SevenNet-l3i5+D3(BJ) (machine-learned potential) gives monoclinic ZnMg2O3 [P2/m, no. 10] a ΔH_f of -2.3 eV atom⁻¹.

HSE06 gives Si on the C site in hexagonal AuZr2C [P63/mmc, no. 194] (on 1 of 8 sublattice sites) a DOS near E_F (about ±0.4 eV) of 0.563 states/eV per atom.

r²SCAN gives tetragonal TlAuS2 [P4/mbm, no. 127] a cell volume per atom of 25 Å^3/atom.

MACE-MPA-0+D3(BJ) (machine-learned potential) gives InGeTe3 [R-3] a ΔH_f of -0.2 eV atom⁻¹.